Simulation summary

When ZnTe (space group F-43m) is calculated with hybrid DFT (HSE06), the calculated min. direct gap is 2.15 eV, the mass per unit volume is 5.51 g/cm³ and the formation energy with respect to competing phases is -417 meV/atom. When ZnTe (F-43m) is measured, the band gap is 2.25 eV (sphalerite, at Γ) and the density is 5.636 g/cm³ (cubic, single crystal, 298 K).
When cubic Cs₂MoBr₆ (space group Fm3̄m) is calculated with r2SCAN+U (remark: the magnetic order is undecided), the largest local moment is 1.62 μ_B, the magnetization is 0.07 T and the ferromagnetic stabilization energy relative to the lowest competing magnetic order is 0.0 meV per magnetic atom.
We ran DFT (PBE) on L21 SmAu₂In and found that its mass per unit volume is 12.30 g/cm³, its formation energy with respect to competing phases is -47 meV/atom and its total DOS at the Fermi energy is 0.40 per eV per atom.
We ran r2SCAN+rVV10 on orthorhombic La₈(CN₂)₁₁I₂ (space group Imm2) and found that its mass per unit volume is 4.45 g/cm³, its formation energy with respect to competing phases is 5 meV/atom and its E_coh per atom is 6.28 eV/atom.